DFT results

a-InGaZnO4 obtained at a quenching rate of 270 K ps⁻¹, H atom (neighbours Ga at 1.67 Å (which has 5 O), Zn at 1.79 Å (3 O); nearest O at 2.52 and 2.63 Å) at an O vacancy holding one H (charge +1; as H on metal; the missing O was bonded to 1 In, 1 Ga and 2 Zn; nearest metals Ga at 1.9 Å, In at 2.2 Å, Zn at 2.3 Å, Zn at 2.5 Å and Zn at 3.6 Å) by DFT-r2SCAN (remark: such values missed their lab check, which had only other elements; a learned potential made the glass; includes a lasting rearrangement of the glass) -> quadrupole coupling C_Q of ²H 0.074 MHz, field-gradient asymmetry η 0.08